DFT results

SevenNet-0 (machine-learned potential) run on hexagonal Cs2F6Th [#189] (remark: without LO-TO splitting) finished: highest zone-center phonon = 425 cm⁻¹
DFT (PBEsol) run on tetragonal ordered Ba0.5Sr0.5TiO3 [#99], +1.6% uniaxial strain along [110] (remark: doubtful) finished: longest distance from Sr to its first shell of neighbours = 2.827 Å
DFT (PBEsol) run on Heusler AlCu2Zr [#225] finished: volume = 14.8 Å³ per atom
optB88-vdW run on hexagonal SZn, started as wurtzite finished: calculated band gap = 2.42 eV; vs measured: band gap 3.91 eV (2H, 2 K, gap at Gamma)
r2SCAN meta-GGA run on GeSiO4 [P2] finished: lowest optical phonon at the zone centre (negative if imaginary) = 65.17 cm⁻¹, mean electronic relative permittivity = 2.637, long-wavelength refractive index (mean over directions) = 1.624
r²SCAN+rVV10 run on MnP-type GePt [#62] finished: density of states within about 0.2 eV of the Fermi level = 0.236 states/eV per atom
Stillinger-Weber (force field) run on Zn2SeTe [R3m], +1% biaxial strain in the (0001) plane (remark: without LO-TO splitting) finished: highest zone-center phonon = 310 cm⁻¹
r2SCAN meta-GGA run on trigonal PtS4Se2Sn2 [#156] finished: calculated band gap = 0.37 eV
DFT (PBE) run on tetragonal Pt2Si [#139], -1% biaxial strain in the (001) plane (remark: without LO-TO splitting) finished: highest zone-center phonon = 339 cm⁻¹
PET-OMAD-S (machine-learned potential) run on cubic MoO3Pb, at 6 GPa finished: lowest optical phonon at the zone centre (negative if imaginary) = 56.48 cm⁻¹
DFT (PBE) run on famatinite-type AsCu3Se4, +3% uniaxial strain along [100] finished: density of states within about 0.2 eV of the Fermi level = 0.401 states/eV per atom, energy relative to the unstrained cell = 2.651 meV/atom, uniaxial stress, positive in tension = 1.287 GPa
DFT (PBE) run on trigonal CNTiW [#156] finished: density = 10.30 g/cm³, mean distance to the nearest neighbour = 2.162 Å, lattice constant a = 2.934 Å, lattice constant c = 11.14 Å, mean distance from the W site to its 6 nearest neighbours = 2.195 Å
DFT (PBEsol) run on tetragonal AgLiS2Zn [#119] finished: lattice constant a = 3.722 Å, lattice constant c = 12.15 Å, density = 4.822 g/cm³, mean distance to the nearest neighbour = 2.498 Å
DFT (PBEsol) run on RuCuAl2 [Cmmm], -1.5% biaxial strain in the (100) plane finished: density of states within about 0.4 eV of the Fermi level = 0.304 states/eV per atom, energy relative to the unstrained cell = 3.962 meV/atom, mean in-plane stress, positive in tension = -3.293 GPa
DFT (PBEsol) run on orthorhombic BiO6Pb2Ta [#38], -1.5% biaxial strain in the (100) plane finished: volume = 16.3 Å³ per atom
r2SCAN meta-GGA run on monoclinic Hf2Mo3N8Ti3 [#6], at 10 GPa finished: density of states within about 0.4 eV of the Fermi level = 0.351 states/eV per atom
LDA+U run on delafossite CuTaN2 [R-3m] (remark: doubtful) finished: electron effective mass = 0.40 electron masses
r2SCAN meta-GGA run on argutite (GeO2), at 6 GPa finished: electron effective mass = 0.27 electron masses
PET-OMAD-S (machine-learned potential) run on GaAlP2 [P3m1], at 6 GPa (remark: without LO-TO splitting) finished: highest zone-center phonon = 472 cm⁻¹
PET-MAD-S 1.6 (machine-learned potential) run on tetragonal Be2Ge2Pb [#129] finished: volume = 16.7 Å³ per atom
DFT (PBEsol) run on monoclinic ordered In0.5Ga0.5Sb [#8], R3m order finished: lattice constant a = 23.24 Å, lattice constant b = 4.472 Å, lattice constant c = 7.753 Å, density = 5.625 g/cm³, mean distance to the nearest neighbour = 2.693 Å
PW91 run on In6P3As2Sb [P-4m2], at 2 GPa (remark: doubtful: the gap is so narrow that the bands may be crossed or inverted) finished: calculated band gap = 0.04 eV
PET-MAD-S 1.6 (machine-learned potential) run on orthorhombic Mo2Si6W [#21], -4.5% biaxial strain in the (001) plane finished: energy relative to the unstrained cell = 78.28 meV/atom, mean in-plane stress, positive in tension = -24.18 GPa
GW (G0W0@PBE) run on rhombohedral AgAu3O2 [#166] finished: calculated smallest direct gap = 1.863 eV
DFT (PBEsol) run on VRu2NbO8 [Pm] (remark: doubtful: the average over energy may be far from the value at the Fermi level itself, and can even change the other way) finished: density of states within about 0.4 eV of the Fermi level = 0.533 states/eV per atom
DFT (PBE) run on cubic BaIn12Ni4 [#204] finished: volume = 26.7 Å³ per atom
DFT (PBE) run on rhombohedral C5Hf4W [#166] finished: density of states within about 0.2 eV of the Fermi level = 0.199 states/eV per atom
PET-OMat-S (machine-learned potential) run on rhombohedral ordered AlAs0.5Sb0.5 [#160] (remark: without LO-TO splitting) finished: highest zone-center phonon = 349 cm⁻¹
RPBE run on orthorhombic C8Cs [#70] finished: formation energy = -0.16 eV per atom; vs measured: C8Cs (phase not stated): formation enthalpy -0.0958 eV/atom
r2SCAN meta-GGA run on NiAl2 [I4/mmm] (remark: doubtful: it includes the strain energy of another functional's geometry) finished: formation energy = -0.41 eV per atom
DFT (PBE) run on ordered SnTe0.5Se0.5, two-dimensional (2D) nanosheet, on the lattice of Ge2TeSe finished: work function = 3.45 eV
DFT (PBEsol) run on BiSb3S6, sheet finished: electron affinity = 5.18 eV